Relaxed structures from a DFT study of a Ga vacancy near the interface of pseudomorphic Al0.5Ga0.5N on GaN(0001)

They can include metastable forms and reference structures, such as a clean host or a free molecule. Learned potentials proposed many of the starting structures, and made any amorphous part.

A periodic cell (Al40Ga119N160, charge +2, net moment 1 μB), relaxed in r2SCAN:
319
Lattice="12.7344 0 0 0 11.0283 0 0 0 25.6158" pbc="T T T"
N -0.001 1.837 0.729
N 3.183 1.835 0.684
N 6.366 1.834 0.732
N 9.55 1.832 0.686
N 1.589 4.585 0.687
N 4.775 4.589 0.732
N 7.956 4.589 0.684
N 11.144 4.588 0.731
N 3.186 7.342 0.728
N 6.364 7.348 0.684
N 9.552 7.35 0.729
N 12.73 7.34 0.682
N 4.777 10.109 0.685
N 7.96 10.108 0.729
N 11.135 10.109 0.685
N 1.593 10.107 0.751
Ga 1.596 0.94 1.322
Ga 4.769 0.918 1.338
Ga 7.963 0.92 1.343
Ga 11.137 0.918 1.338
Ga 3.179 3.668 1.34
Ga 6.373 3.674 1.345
Ga 9.543 3.668 1.332
Ga 1.586 6.418 1.324
Ga 4.785 6.425 1.34
Ga 7.953 6.424 1.329
Ga 11.14 6.425 1.34
Ga 3.206 9.178 1.305
Ga 6.366 9.182 1.328
Ga 9.55 9.188 1.34
Ga 12.71 9.172 1.291
Ga 0.003 3.673 1.352
N 1.592 0.914 3.317
N 4.762 0.916 3.305
N 7.959 0.917 3.304
N 11.149 0.916 3.304
N 0.005 3.661 3.313
N 3.176 3.658 3.306
N 6.367 3.672 3.306
N 9.548 3.67 3.298
N 1.589 6.423 3.293
N 4.777 6.426 3.304
N 7.956 6.428 3.295
N 11.142 6.426 3.303
N 3.196 9.175 3.307
N 6.362 9.185 3.297
N 9.553 9.187 3.305
N 12.718 9.172 3.299
Ga 1.588 10.097 3.676
Ga 6.364 1.835 3.925
Ga 9.552 1.836 3.929
Ga 1.591 4.582 3.928
Ga 4.771 4.582 3.925
Ga 7.959 4.591 3.927
Ga 11.143 4.582 3.924
Ga 3.182 7.325 3.911
Ga 6.369 7.347 3.923
Ga 9.547 7.346 3.919
Ga 12.733 7.326 3.914
Ga 4.787 10.117 3.919
Ga 7.957 10.109 3.917
Ga 11.13 10.117 3.918
Ga 0.009 1.826 3.982
Ga 3.171 1.826 3.986
N 6.367 1.832 5.89
N 9.548 1.832 5.892
N 3.223 1.869 5.914
N 12.692 1.869 5.91
N 1.591 4.606 5.892
N 4.772 4.602 5.889
N 7.958 4.595 5.89
N 11.143 4.601 5.889
N 0.006 7.347 5.881
N 3.175 7.347 5.879
N 6.367 7.358 5.887
N 9.549 7.357 5.885
N 4.753 10.112 5.887
N 7.957 10.111 5.884
N 11.163 10.113 5.886
Ga 4.759 0.932 6.513
Ga 7.957 0.922 6.513
Ga 11.157 0.932 6.512
Ga 0.011 3.671 6.508
Ga 3.171 3.672 6.508
Ga 6.364 3.673 6.511
Ga 9.551 3.674 6.511
Ga 1.591 6.423 6.521
Ga 4.793 6.423 6.514
Ga 7.958 6.431 6.516
Ga 11.123 6.423 6.514
Ga 3.247 9.138 6.528
Ga 12.67 9.14 6.527
Ga 6.376 9.188 6.518
Ga 9.54 9.187 6.518
N 1.593 0.812 6.986
N 1.593 0.977 8.187
N 4.782 0.918 8.477
N 7.958 0.918 8.476
N 11.135 0.918 8.477
N 0.002 3.704 8.479
N 3.18 3.706 8.477
N 6.365 3.681 8.476
N 9.551 3.681 8.474
N 1.591 6.445 8.477
N 4.778 6.448 8.473
N 7.958 6.441 8.474
N 11.137 6.448 8.473
N 3.185 9.202 8.461
N 6.363 9.198 8.473
N 9.553 9.198 8.475
N 12.731 9.202 8.458
Ga 6.39 1.85 9.119
Ga 3.334 1.942 9.143
Ga 9.526 1.851 9.116
Ga 12.582 1.941 9.146
Ga 1.592 4.612 9.129
Ga 4.795 4.62 9.119
Ga 7.959 4.605 9.113
Ga 11.119 4.619 9.119
Ga 3.191 7.327 9.125
Ga 12.725 7.328 9.122
Ga 6.376 7.362 9.118
Ga 9.54 7.36 9.12
Ga 4.797 10.121 9.128
Ga 7.957 10.113 9.12
Ga 11.122 10.121 9.127
Ga 1.589 9.946 9.162
N 0.004 1.841 11.049
N 3.176 1.843 11.043
N 6.362 1.843 11.07
N 9.554 1.845 11.064
N 1.593 4.609 11.071
N 4.771 4.601 11.069
N 7.96 4.601 11.063
N 11.14 4.601 11.069
N 0.002 7.366 11.062
N 3.179 7.363 11.068
N 6.368 7.359 11.066
N 9.547 7.357 11.071
N 1.589 10.123 11.053
N 4.776 10.115 11.066
N 7.955 10.113 11.071
N 11.145 10.115 11.065
Ga 1.592 0.933 11.708
Ga 4.783 0.918 11.726
Ga 7.959 0.924 11.713
Ga 11.129 0.918 11.725
Ga 0.001 3.699 11.716
Ga 3.18 3.696 11.727
Ga 6.37 3.685 11.711
Ga 9.544 3.683 11.722
Ga 1.589 6.444 11.728
Ga 4.781 6.441 11.714
Ga 7.956 6.435 11.721
Ga 11.137 6.441 11.714
Ga 3.2 9.193 11.721
Ga 6.371 9.19 11.724
Ga 9.544 9.192 11.714
Ga 12.715 9.191 11.732
N 1.623 0.942 13.64
N 4.74 0.907 13.674
N 7.99 0.942 13.655
N 11.114 0.907 13.674
N 0.031 3.696 13.652
N 3.151 3.66 13.675
N 6.397 3.7 13.654
N 9.519 3.663 13.677
N 1.56 6.421 13.679
N 7.927 6.42 13.678
N 4.804 6.457 13.655
N 11.175 6.457 13.655
N 3.211 9.216 13.653
N 6.334 9.178 13.678
N 9.583 9.214 13.655
N 12.705 9.179 13.676
Ga 0 1.844 14.287
Al 3.183 1.843 14.272
Ga 6.369 1.846 14.284
Al 9.549 1.845 14.271
Al 1.591 4.6 14.272
Ga 4.778 4.601 14.285
Al 7.958 4.601 14.271
Ga 11.141 4.601 14.285
Al -0.001 7.356 14.274
Ga 3.185 7.356 14.288
Al 6.367 7.357 14.272
Ga 9.55 7.357 14.285
Ga 1.592 10.116 14.289
Al 4.776 10.114 14.273
Ga 7.96 10.115 14.286
Al 11.14 10.114 14.273
N 3.148 1.821 16.157
N 9.518 1.821 16.158
N 0.03 1.858 16.233
N 6.395 1.858 16.233
N 1.558 4.579 16.158
N 4.803 4.615 16.234
N 7.925 4.579 16.159
N 11.172 4.615 16.234
N 6.333 7.336 16.16
N 12.701 7.338 16.16
N 3.212 7.374 16.235
N 9.58 7.372 16.235
N 1.62 10.131 16.234
N 4.74 10.094 16.159
N 7.988 10.129 16.235
N 11.11 10.094 16.159
Al 1.596 0.925 16.811
Ga 4.766 0.917 16.814
Al 7.963 0.924 16.807
Ga 11.133 0.917 16.814
Al 0.004 3.682 16.808
Ga 3.174 3.674 16.813
Al 6.371 3.682 16.807
Ga 9.541 3.674 16.812
Ga 1.582 6.432 16.815
Al 4.779 6.439 16.808
Ga 7.949 6.431 16.812
Al 11.146 6.439 16.808
Al 3.188 9.197 16.81
Ga 6.358 9.188 16.813
Al 9.554 9.195 16.808
Ga 12.725 9.189 16.816
N 1.625 0.94 18.699
N 7.993 0.941 18.696
N 0.034 3.697 18.697
N 6.401 3.697 18.696
N 4.809 6.455 18.698
N 11.177 6.455 18.698
N 3.217 9.212 18.699
N 9.585 9.212 18.698
N 4.742 0.902 18.767
N 11.11 0.902 18.767
N 3.15 3.658 18.766
N 9.518 3.659 18.766
N 1.559 6.416 18.768
N 7.926 6.416 18.766
N 6.334 9.173 18.767
N 12.702 9.173 18.769
Ga 0.007 1.844 19.342
Al 3.178 1.836 19.34
Ga 6.374 1.844 19.34
Al 9.545 1.837 19.338
Al 1.586 4.593 19.339
Ga 4.782 4.6 19.34
Al 7.953 4.593 19.338
Ga 11.149 4.6 19.34
Ga 3.191 7.358 19.342
Al 6.362 7.35 19.339
Ga 9.557 7.357 19.34
Al 12.729 7.35 19.34
Ga 1.599 10.115 19.343
Al 4.77 10.107 19.34
Ga 7.966 10.115 19.34
Al 11.137 10.107 19.34
N 3.147 1.817 21.232
N 9.514 1.817 21.23
N 1.555 4.574 21.23
N 7.923 4.574 21.23
N 6.331 7.331 21.23
N 12.698 7.332 21.233
N 4.738 10.088 21.232
N 11.107 10.088 21.232
N 0.031 1.855 21.302
N 6.397 1.855 21.3
N 4.806 4.612 21.3
N 11.173 4.612 21.299
N 3.214 7.37 21.303
N 9.581 7.369 21.3
N 1.622 10.126 21.305
N 7.989 10.127 21.3
Al 1.595 0.921 21.87
Ga 4.767 0.914 21.866
Al 7.962 0.921 21.868
Ga 11.132 0.914 21.866
Al 0.003 3.678 21.868
Ga 3.174 3.671 21.866
Al 6.371 3.678 21.868
Ga 9.541 3.67 21.866
Ga 1.582 6.426 21.866
Al 4.78 6.434 21.867
Ga 7.949 6.426 21.866
Al 11.145 6.434 21.867
Al 3.187 9.192 21.87
Ga 6.358 9.184 21.865
Al 9.553 9.191 21.867
Ga 12.724 9.184 21.868
N 1.627 0.937 23.771
N 4.741 0.898 23.828
N 7.994 0.938 23.766
N 11.107 0.898 23.828
N 0.035 3.694 23.765
N 3.149 3.654 23.828
N 6.402 3.694 23.765
N 9.516 3.654 23.828
N 1.557 6.408 23.829
N 4.811 6.45 23.765
N 7.924 6.411 23.828
N 11.176 6.45 23.765
N 3.218 9.209 23.772
N 6.332 9.168 23.828
N 9.585 9.209 23.765
N 12.7 9.168 23.836
Ga 0 1.841 24.384
Al 3.183 1.836 24.394
Ga 6.372 1.839 24.389
Al 9.546 1.835 24.398
Al 1.588 4.587 24.398
Ga 4.78 4.593 24.389
Al 7.955 4.59 24.397
Ga 11.146 4.593 24.388
Ga 3.189 7.346 24.381
Al 6.365 7.348 24.395
Al 12.729 7.343 24.391
Ga 9.553 7.352 24.386
Ga 1.596 10.111 24.386
Al 4.777 10.108 24.393
Ga 7.963 10.111 24.386
Al 11.134 10.108 24.393

A periodic cell (Al40Ga119N160, charge +2, net moment 1 μB), relaxed in r2SCAN:
319
Lattice="12.7344 0 0 0 11.0283 0 0 0 25.6158" pbc="T T T"
N 3.148 1.84 0.71
N 6.334 1.845 0.745
N 9.521 1.849 0.687
N 12.704 1.857 0.733
N 1.572 4.6 0.707
N 7.929 4.604 0.685
N 11.122 4.615 0.734
N 6.343 7.356 0.691
N 9.534 7.366 0.731
N 12.72 7.373 0.702
N 4.751 10.118 0.71
N 7.942 10.119 0.733
N 11.132 10.121 0.702
N 4.745 4.6 0.75
N 3.166 7.371 0.754
N 1.577 10.134 0.757
Ga 1.549 0.947 1.348
Ga 7.935 0.93 1.341
Ga 11.109 0.935 1.327
Ga 6.348 3.688 1.348
Ga 9.519 3.69 1.323
Ga 12.708 3.693 1.342
Ga 1.568 6.441 1.34
Ga 7.937 6.44 1.33
Ga 11.13 6.457 1.344
Ga 6.348 9.191 1.332
Ga 9.539 9.205 1.342
Ga 4.739 0.924 1.351
Ga 3.154 3.67 1.353
Ga 4.761 6.442 1.354
Ga 3.166 9.209 1.366
Ga 12.721 9.207 1.35
N 4.712 0.924 3.347
N 7.917 0.929 3.304
N 11.096 0.944 3.304
N 6.336 3.684 3.312
N 9.517 3.699 3.288
N 12.693 3.702 3.314
N 1.571 6.437 3.312
N 4.748 6.431 3.323
N 7.943 6.446 3.297
N 11.137 6.473 3.308
N 6.351 9.189 3.301
N 9.546 9.212 3.306
N 1.494 0.973 3.353
N 3.144 3.638 3.354
N 0.015 9.233 3.35
N 3.148 9.222 3.359
Ga 6.33 1.848 3.927
Ga 9.497 1.866 3.914
Ga 1.559 4.601 3.929
Ga 4.741 4.584 3.938
Ga 7.928 4.611 3.925
Ga 11.096 4.635 3.913
Ga 6.351 7.349 3.931
Ga 3.16 7.358 3.932
Ga 9.533 7.373 3.925
Ga 12.729 7.381 3.938
Ga 4.778 10.103 3.941
Ga 7.945 10.117 3.922
Ga 11.128 10.135 3.924
Ga 1.586 10.193 3.947
Ga 3.101 1.798 3.954
Ga 12.634 1.894 3.982
N 6.325 1.832 5.891
N 9.517 1.871 5.871
N 1.533 4.544 5.888
N 4.697 4.52 5.903
N 7.92 4.604 5.884
N 11.11 4.639 5.872
N 6.351 7.321 5.891
N 0.034 7.441 5.902
N 3.158 7.352 5.897
N 9.556 7.384 5.887
N 4.818 10.072 5.898
N 7.971 10.113 5.883
N 11.186 10.193 5.881
N 2.969 1.552 6.08
N 1.735 10.426 6.078
Ga 11.182 1.041 6.436
Ga 12.646 3.598 6.442
Ga 7.955 0.918 6.52
Ga 6.343 3.67 6.532
Ga 9.519 3.707 6.508
Ga 1.569 6.422 6.532
Ga 4.759 6.396 6.526
Ga 7.965 6.438 6.522
Ga 11.151 6.476 6.519
Ga 6.412 9.152 6.531
Ga 9.574 9.225 6.519
Ga 4.829 0.836 6.568
Ga 3.091 3.636 6.568
Ga 3.277 9.158 6.568
Ga 0.002 9.283 6.564
N 1.972 0.692 6.684
N 1.756 0.819 8.11
N 11.182 0.92 8.402
N 0.014 3.647 8.408
N 4.832 0.882 8.491
N 7.988 0.908 8.47
N 3.187 3.652 8.485
N 6.378 3.662 8.481
N 9.56 3.675 8.458
N 1.602 6.413 8.474
N 4.79 6.406 8.476
N 7.979 6.427 8.472
N 11.163 6.43 8.468
N 3.238 9.148 8.492
N 0.025 9.19 8.481
N 6.401 9.168 8.479
N 9.581 9.191 8.468
Ga 12.731 1.84 9.028
Ga 3.264 1.825 9.075
Ga 6.413 1.832 9.132
Ga 9.574 1.842 9.091
Ga 1.59 4.578 9.106
Ga 4.795 4.578 9.126
Ga 7.972 4.593 9.116
Ga 11.146 4.587 9.093
Ga 0.014 7.337 9.118
Ga 3.203 7.305 9.133
Ga 6.388 7.332 9.121
Ga 9.566 7.348 9.115
Ga 1.64 10.04 9.078
Ga 4.827 10.075 9.146
Ga 7.986 10.098 9.121
Ga 11.16 10.116 9.102
N 0.046 1.809 10.977
N 3.194 1.813 11.009
N 9.581 1.829 11.04
N 1.603 4.582 11.045
N 11.162 4.579 11.044
N 1.615 10.111 11.014
N 11.164 10.108 11.043
N 6.386 1.826 11.073
N 4.783 4.577 11.069
N 7.976 4.586 11.061
N 0.019 7.348 11.057
N 3.193 7.334 11.073
N 6.382 7.338 11.066
N 9.566 7.342 11.064
N 4.801 10.093 11.076
N 7.976 10.097 11.068
Ga 1.616 0.905 11.692
Ga 4.794 0.904 11.711
Ga 7.986 0.909 11.705
Ga 11.167 0.91 11.69
Ga 0.018 3.658 11.679
Ga 3.19 3.658 11.7
Ga 6.385 3.668 11.711
Ga 9.566 3.666 11.706
Ga 1.6 6.418 11.717
Ga 4.792 6.419 11.714
Ga 7.974 6.422 11.718
Ga 11.159 6.422 11.699
Ga 0.015 9.186 11.697
Ga 3.204 9.177 11.7
Ga 6.391 9.172 11.727
Ga 9.572 9.182 11.703
N 1.635 0.929 13.63
N 8.006 0.931 13.648
N 11.131 0.898 13.649
N 0.042 3.677 13.625
N 11.186 6.442 13.643
N 3.221 9.202 13.642
N 9.598 9.203 13.646
N 4.752 0.895 13.665
N 3.16 3.643 13.657
N 6.409 3.688 13.653
N 9.532 3.651 13.665
N 1.569 6.403 13.67
N 4.816 6.443 13.655
N 7.939 6.409 13.675
N 6.349 9.164 13.68
N 12.719 9.169 13.655
Ga 0.014 1.831 14.274
Al 3.193 1.83 14.262
Ga 6.38 1.832 14.276
Al 9.566 1.833 14.258
Al 1.599 4.582 14.255
Ga 4.784 4.586 14.277
Al 7.97 4.589 14.265
Ga 11.156 4.586 14.27
Al 0.01 7.346 14.258
Ga 3.192 7.344 14.278
Al 6.378 7.343 14.27
Ga 9.564 7.346 14.276
Ga 1.603 10.103 14.276
Al 4.785 10.102 14.262
Ga 7.974 10.104 14.279
Al 11.157 10.105 14.255
N 1.562 4.57 16.148
N 12.706 7.332 16.15
N 11.117 10.089 16.148
N 3.153 1.814 16.152
N 9.526 1.814 16.15
N 0.036 1.851 16.225
N 6.4 1.85 16.229
N 4.806 4.607 16.23
N 7.931 4.571 16.156
N 11.179 4.608 16.224
N 6.338 7.328 16.16
N 3.216 7.366 16.23
N 9.586 7.366 16.23
N 1.625 10.124 16.227
N 4.745 10.086 16.153
N 7.994 10.123 16.231
Al 1.6 0.918 16.804
Ga 4.77 0.91 16.808
Al 7.968 0.919 16.801
Ga 11.139 0.911 16.807
Al 0.009 3.675 16.802
Ga 3.177 3.667 16.808
Al 6.375 3.675 16.802
Ga 9.548 3.667 16.806
Ga 1.586 6.424 16.805
Al 4.782 6.432 16.803
Ga 7.955 6.425 16.809
Al 11.152 6.433 16.8
Al 3.191 9.19 16.803
Ga 6.362 9.182 16.808
Al 9.561 9.191 16.801
Ga 12.73 9.183 16.806
N 1.624 0.939 18.697
N 7.992 0.94 18.695
N 0.033 3.696 18.695
N 6.398 3.696 18.696
N 4.806 6.453 18.697
N 11.177 6.453 18.694
N 3.215 9.21 18.697
N 9.585 9.211 18.695
N 4.74 0.9 18.766
N 11.109 0.901 18.765
N 3.148 3.657 18.766
N 9.517 3.658 18.765
N 1.557 6.414 18.764
N 7.925 6.415 18.767
N 6.332 9.173 18.767
N 12.701 9.172 18.765
Ga 0.005 1.843 19.339
Al 3.175 1.836 19.339
Ga 6.371 1.843 19.338
Al 9.543 1.836 19.336
Al 1.584 4.593 19.338
Ga 4.779 4.599 19.339
Al 7.951 4.593 19.336
Ga 11.148 4.6 19.337
Al 12.728 7.35 19.337
Ga 3.187 7.357 19.34
Al 6.358 7.35 19.338
Ga 9.556 7.357 19.337
Ga 1.597 10.114 19.34
Al 4.767 10.107 19.339
Ga 7.964 10.114 19.337
Al 11.136 10.107 19.337
N 3.138 1.821 21.235
N 9.506 1.821 21.232
N 1.548 4.579 21.235
N 7.913 4.577 21.232
N 6.321 7.335 21.234
N 12.693 7.336 21.234
N 4.73 10.092 21.235
N 11.1 10.092 21.232
N 0.022 1.861 21.305
N 6.387 1.859 21.303
N 4.795 4.617 21.305
N 11.165 4.618 21.302
N 3.205 7.375 21.306
N 9.574 7.375 21.302
N 1.615 10.132 21.305
N 7.981 10.131 21.303
Al 1.586 0.926 21.872
Ga 4.755 0.917 21.871
Al 7.951 0.926 21.869
Ga 11.123 0.918 21.866
Ga 3.164 3.674 21.871
Al 6.359 3.682 21.87
Ga 9.532 3.676 21.865
Al 12.729 3.685 21.87
Ga 1.574 6.432 21.873
Al 4.769 6.439 21.872
Ga 7.941 6.433 21.864
Al 11.139 6.442 21.869
Al 3.178 9.197 21.874
Ga 6.348 9.189 21.869
Al 9.546 9.198 21.869
Ga 12.718 9.19 21.869
N 1.61 0.947 23.776
N 4.721 0.905 23.841
N 7.975 0.948 23.77
N 11.091 0.907 23.834
N 0.022 3.707 23.772
N 3.132 3.66 23.841
N 6.383 3.703 23.773
N 9.501 3.666 23.831
N 1.544 6.421 23.843
N 7.91 6.422 23.83
N 4.793 6.459 23.776
N 11.168 6.465 23.771
N 3.203 9.219 23.779
N 6.315 9.178 23.837
N 9.575 9.221 23.77
N 12.689 9.181 23.839
Al 3.162 1.842 24.407
Ga 6.351 1.847 24.394
Al 9.529 1.846 24.395
Ga 12.719 1.851 24.384
Al 1.575 4.6 24.407
Ga 4.76 4.603 24.397
Al 7.937 4.602 24.395
Ga 11.13 4.609 24.386
Ga 3.174 7.364 24.4
Al 6.348 7.356 24.4
Ga 9.54 7.363 24.386
Al 12.719 7.363 24.405
Ga 1.582 10.122 24.398
Al 4.756 10.115 24.41
Ga 7.949 10.119 24.387
Al 11.128 10.116 24.403

A periodic cell (Al40Ga119N160, charge +2, net moment 1 μB), relaxed in r2SCAN:
319
Lattice="12.7344 0 0 0 11.0283 0 0 0 25.6158" pbc="T T T"
N 9.583 1.843 0.699
N 3.211 1.855 0.688
N 6.395 1.851 0.733
N 1.607 4.6 0.707
N 4.798 4.615 0.734
N 7.984 4.605 0.685
N 0.016 7.369 0.708
N 3.196 7.376 0.748
N 6.382 7.364 0.686
N 9.573 7.358 0.736
N 4.781 10.121 0.702
N 7.977 10.119 0.733
N 11.162 10.118 0.71
N 0.034 1.842 0.757
N 11.175 4.599 0.75
N 1.608 10.135 0.757
Ga 1.643 0.948 1.35
Ga 4.797 0.935 1.328
Ga 7.991 0.93 1.341
Ga 3.208 3.687 1.33
Ga 6.397 3.696 1.336
Ga 9.568 3.683 1.336
Ga 1.604 6.441 1.34
Ga 7.969 6.441 1.33
Ga 4.796 6.457 1.344
Ga 6.377 9.199 1.33
Ga 9.568 9.197 1.345
Ga 11.167 0.924 1.351
Ga 0.028 3.676 1.366
Ga 11.165 6.442 1.354
Ga 0.016 9.203 1.353
Ga 3.195 9.213 1.363
N 4.815 0.945 3.305
N 8.003 0.929 3.304
N 11.2 0.924 3.348
N 3.223 3.7 3.307
N 6.399 3.701 3.296
N 9.58 3.682 3.305
N 1.606 6.437 3.312
N 7.969 6.446 3.297
N 11.171 6.431 3.322
N 4.783 6.474 3.308
N 6.37 9.21 3.299
N 9.564 9.191 3.308
N 1.692 0.974 3.354
N 0.038 3.641 3.362
N 0.033 9.22 3.352
N 3.166 9.235 3.359
Ga 0.081 1.797 3.948
Ga 9.586 1.849 3.931
Ga 6.419 1.865 3.91
Ga 1.624 4.601 3.928
Ga 4.818 4.636 3.913
Ga 7.99 4.612 3.925
Ga 11.173 4.584 3.938
Ga 9.565 7.348 3.927
Ga 0.022 7.359 3.936
Ga 3.187 7.38 3.934
Ga 6.383 7.375 3.929
Ga 4.79 10.136 3.924
Ga 7.97 10.118 3.922
Ga 11.14 10.103 3.941
Ga 1.593 10.194 3.947
Ga 3.283 1.896 3.993
N 9.59 1.832 5.893
N 6.4 1.87 5.868
N 1.649 4.544 5.888
N 11.218 4.52 5.903
N 4.805 4.64 5.872
N 7.996 4.604 5.884
N 9.566 7.321 5.889
N 0.024 7.351 5.898
N 3.148 7.44 5.9
N 6.36 7.385 5.889
N 7.945 10.114 5.883
N 11.099 10.072 5.898
N 4.731 10.193 5.881
N 0.213 1.553 6.079
N 1.446 10.426 6.078
Ga 4.738 1.039 6.436
Ga 3.27 3.598 6.44
Ga 7.96 0.919 6.52
Ga 6.397 3.707 6.508
Ga 9.573 3.67 6.532
Ga 1.614 6.421 6.532
Ga 7.952 6.438 6.522
Ga 11.156 6.396 6.526
Ga 4.764 6.476 6.519
Ga 6.343 9.226 6.52
Ga 9.504 9.152 6.531
Ga 11.087 0.836 6.568
Ga 0.091 3.636 6.569
Ga 12.639 9.158 6.568
Ga 3.181 9.281 6.565
N 1.206 0.691 6.685
N 1.426 0.819 8.11
N 4.735 0.92 8.402
N 3.167 3.647 8.405
N 7.927 0.908 8.471
N 11.085 0.882 8.491
N 6.356 3.675 8.46
N 9.537 3.662 8.479
N 12.728 3.652 8.487
N 1.58 6.412 8.474
N 4.752 6.43 8.468
N 7.937 6.427 8.472
N 11.125 6.406 8.475
N 12.677 9.148 8.49
N 3.156 9.19 8.483
N 6.334 9.191 8.466
N 9.514 9.168 8.481
Ga 3.185 1.841 9.025
Ga 6.341 1.84 9.094
Ga 9.502 1.833 9.13
Ga 12.651 1.824 9.078
Ga 1.594 4.578 9.106
Ga 4.767 4.587 9.092
Ga 7.945 4.593 9.116
Ga 11.119 4.578 9.126
Ga 3.168 7.335 9.121
Ga 6.35 7.349 9.112
Ga 9.528 7.33 9.124
Ga 12.712 7.306 9.13
Ga 1.539 10.04 9.078
Ga 4.758 10.116 9.102
Ga 7.928 10.098 9.121
Ga 11.091 10.075 9.146
N 3.134 1.811 10.97
N 6.334 1.827 11.045
N 12.721 1.81 11.015
N 1.582 4.582 11.045
N 4.748 4.579 11.043
N 1.562 10.111 11.014
N 4.756 10.107 11.042
N 9.529 1.829 11.068
N 7.943 4.586 11.061
N 11.127 4.577 11.069
N 3.161 7.345 11.063
N 6.349 7.345 11.058
N 9.533 7.335 11.072
N 12.722 7.337 11.067
N 7.934 10.097 11.068
N 11.119 10.093 11.076
Ga 1.567 0.905 11.692
Ga 4.744 0.91 11.689
Ga 7.931 0.909 11.705
Ga 11.117 0.904 11.711
Ga 3.162 3.655 11.689
Ga 6.348 3.667 11.695
Ga 9.529 3.666 11.722
Ga 12.724 3.66 11.689
Ga 1.577 6.418 11.717
Ga 4.759 6.422 11.699
Ga 7.937 6.422 11.718
Ga 11.126 6.419 11.714
Ga 3.165 9.188 11.686
Ga 6.343 9.18 11.713
Ga 9.523 9.174 11.716
Ga 12.711 9.175 11.711
N 1.61 0.929 13.629
N 4.722 0.898 13.648
N 7.973 0.931 13.648
N 3.14 3.64 13.648
N 0.021 3.68 13.634
N 6.384 3.687 13.641
N 4.793 6.442 13.643
N 3.197 9.205 13.631
N 11.102 0.895 13.666
N 9.507 3.651 13.676
N 1.55 6.403 13.67
N 7.914 6.409 13.675
N 11.163 6.442 13.655
N 6.318 9.167 13.669
N 9.567 9.2 13.657
N 12.695 9.165 13.665
Al 3.169 1.83 14.259
Ga 6.351 1.833 14.272
Al 9.537 1.831 14.263
Ga 12.724 1.831 14.276
Al 1.582 4.582 14.255
Ga 4.763 4.586 14.27
Al 7.946 4.589 14.264
Ga 11.135 4.586 14.277
Ga 3.173 7.347 14.272
Al 6.353 7.345 14.263
Ga 9.539 7.344 14.284
Al 12.725 7.343 14.264
Ga 1.581 10.103 14.276
Al 4.759 10.105 14.254
Ga 7.944 10.104 14.28
Al 11.131 10.102 14.262
N 3.142 1.814 16.149
N 1.554 4.569 16.148
N 4.733 10.089 16.147
N 9.512 1.813 16.154
N 0.025 1.85 16.227
N 6.387 1.851 16.226
N 4.796 4.607 16.224
N 7.918 4.571 16.155
N 11.169 4.606 16.23
N 6.326 7.33 16.154
N 12.697 7.33 16.155
N 3.207 7.368 16.225
N 9.574 7.364 16.235
N 1.615 10.124 16.227
N 7.981 10.122 16.232
N 11.105 10.086 16.154
Al 1.591 0.918 16.804
Ga 4.76 0.911 16.806
Al 7.957 0.919 16.802
Ga 11.129 0.91 16.808
Al 0.001 3.675 16.803
Ga 3.169 3.667 16.806
Al 6.364 3.675 16.801
Ga 9.537 3.667 16.807
Ga 1.579 6.424 16.805
Al 4.773 6.433 16.8
Ga 7.944 6.425 16.808
Al 11.143 6.431 16.804
Al 3.182 9.191 16.801
Ga 6.35 9.183 16.805
Al 9.55 9.19 16.803
Ga 12.721 9.182 16.808
N 1.627 0.939 18.697
N 7.994 0.94 18.695
N 0.037 3.696 18.696
N 6.402 3.696 18.695
N 4.809 6.453 18.694
N 11.179 6.453 18.697
N 3.218 9.211 18.695
N 9.587 9.211 18.697
N 4.742 0.901 18.764
N 11.112 0.9 18.766
N 3.151 3.657 18.765
N 9.52 3.657 18.765
N 1.56 6.414 18.764
N 7.927 6.415 18.767
N 6.334 9.172 18.764
N 12.703 9.171 18.767
Ga 0.009 1.843 19.34
Al 3.18 1.836 19.338
Ga 6.375 1.843 19.337
Al 9.548 1.836 19.337
Al 1.588 4.593 19.338
Ga 4.784 4.6 19.337
Al 7.956 4.593 19.336
Ga 11.152 4.599 19.339
Al 12.732 7.35 19.339
Ga 3.191 7.357 19.338
Al 6.363 7.35 19.336
Ga 9.56 7.357 19.338
Ga 1.6 10.114 19.34
Al 4.771 10.107 19.337
Ga 7.967 10.114 19.337
Al 11.14 10.107 19.339
N 3.155 1.822 21.235
N 9.525 1.821 21.233
N 1.563 4.58 21.235
N 7.932 4.578 21.232
N 6.338 7.336 21.231
N 12.707 7.336 21.236
N 4.745 10.093 21.232
N 11.116 10.093 21.235
N 0.039 1.86 21.306
N 6.406 1.86 21.302
N 4.813 4.618 21.302
N 11.183 4.616 21.305
N 3.22 7.375 21.304
N 9.591 7.374 21.304
N 1.629 10.132 21.305
N 7.997 10.131 21.303
Al 1.604 0.926 21.872
Ga 4.775 0.918 21.866
Al 7.973 0.926 21.869
Ga 11.143 0.917 21.871
Al 0.013 3.682 21.873
Ga 3.182 3.677 21.867
Al 6.38 3.683 21.867
Ga 9.552 3.675 21.868
Ga 1.59 6.433 21.873
Al 4.786 6.442 21.869
Ga 7.958 6.433 21.864
Al 11.156 6.439 21.873
Ga -0.001 9.189 21.872
Al 3.194 9.198 21.872
Ga 6.365 9.19 21.866
Al 9.564 9.197 21.871
N 1.643 0.948 23.776
N 4.757 0.907 23.834
N 8.013 0.948 23.771
N 11.127 0.905 23.841
N 0.052 3.701 23.777
N 3.162 3.667 23.835
N 6.417 3.706 23.768
N 9.535 3.663 23.836
N 1.569 6.421 23.844
N 7.938 6.422 23.83
N 4.821 6.466 23.77
N 11.195 6.459 23.776
N 3.228 9.222 23.776
N 6.343 9.181 23.834
N 9.603 9.219 23.774
N 12.715 9.179 23.843
Ga 0.022 1.846 24.398
Al 3.2 1.847 24.394
Ga 6.39 1.85 24.386
Al 9.568 1.843 24.404
Al 1.603 4.6 24.408
Ga 4.795 4.61 24.387
Al 7.974 4.602 24.395
Ga 11.165 4.603 24.397
Al 0.011 7.36 24.41
Ga 3.2 7.367 24.396
Al 6.378 7.36 24.396
Ga 9.569 7.36 24.39
Ga 1.609 10.123 24.398
Al 4.784 10.117 24.404
Ga 7.977 10.119 24.387
Al 11.155 10.115 24.41
